Calculated properties

At the r2SCAN ΔSCF on HSE06 geometries level, an added O atom (bonded to 2 Si at 1.60 to 1.61 Å with an angle of 160°; 2.2 Å into the amorphous SiO2 from the interface) at a Si dangling bond (backed by two O and one Si) with added O (charge -1; 1.8 Å into the amorphous SiO2 from the interface) in a stack of SiO2 film on the Si(110) substrate (remark: atoms' shifts narrowly missed their lab check; one small model of the interface) shows an oxygen 1s binding energy minus its average over the interior of the amorphous SiO2 lacking the defect of -1.01 eV. According to PBEsol ΔSCF on r2SCAN geometries, a titanium dopant on a hafnium site neighboring an aluminum dopant on a hafnium site in monoclinic HfO2 (P21/c) (charge -1, atom: O with 1 Al at 1.85 Å, 1 Ti at 2.01 Å and 1 Hf at 2.04 Å, 1.8 Å from the defect) (remark: such values missed their lab check) has an O 1s core-level shift relative to the same site in the perfect crystal of -0.30 eV and an O 1s XPS chemical shift vs. the mean of all oxygen sites in the defect-free crystal of -0.54 eV.